{"formula": "trigonal strontium calcium silver arsenide (SrCaAg₂As₂)", "sg": "P3̄m1", "xc": "HSE06", "computed direct band gap [eV]": 0.34, "computed band gap with SOC [eV]": 0.28, "computed Eg^dir (with SOC) [eV]": 0.28}
{"formula": "rhombohedral PaSbH₂", "sg": "R3̄m", "xc": "HSE06", "computed direct band gap [eV]": 0.55, "computed band gap with SOC [eV]": 0.26, "computed Eg^dir (with SOC) [eV]": 0.26}
{"formula": "tetragonal strontium praseodymium scandium oxide (SrPr₂Sc₂O₇)", "sg": "I4/mmm", "xc": "GW (G0W0 from r²SCAN)", "remark": "4f levels left out", "computed direct band gap [eV]": 5.80, "spectral weight of the quasiparticle peak at the VBM": 0.76, "QP renormalization factor Z_CBM": 0.84}
{"formula": "monoclinic C₄H₁₄Cl₂N₂", "sg": "P2₁/c", "xc": "HSE06", "computed direct band gap [eV]": 7.03, "computed band gap with SOC [eV]": 6.81}